{"formula": "Ta5N6", "sg": "P63/mcm, no. 193", "case": "carbon trapped by the nitrogen vacancy, C coordination: 5 Ta + 1 N", "xc": "DFT-r2SCAN", "remark": "not checked against measurements; the real crystal is probably full of vacancies, unlike this ideal one", "binding energy of interstitial C to the vacancy (positive if they attract, without zero-point energy) [eV]": 5.30, "binding energy of interstitial C to the vacancy (positive if they attract, with zero-point energy) [eV]": 5.31}
{"formula": "molybdenum monophosphide", "sg": "P-6m2, no. 187", "case": "carbon trapped by the phosphorus vacancy, C coordinated by 6 Mo", "xc": "RPBE on rescaled r²SCAN geometries", "remark": "not checked against measurements", "binding energy of interstitial C to the vacancy (positive if they attract, without zero-point energy) [eV]": 4.34, "binding energy of interstitial C to the vacancy (positive if they attract, with zero-point energy from r2SCAN) [eV]": 4.36}
{"formula": "TaB2", "sg": "P6/mmm", "case": "C trapped at a vacancy of B, C next to 3 B", "xc": "DFT-r2SCAN", "remark": "not checked against measurements; the real crystal is probably full of vacancies, unlike this ideal one", "binding energy of interstitial C to the vacancy (positive if they attract, without zero-point energy) [eV]": 2.21, "binding energy of interstitial C to the vacancy (positive if they attract, with zero-point energy) [eV]": 2.26}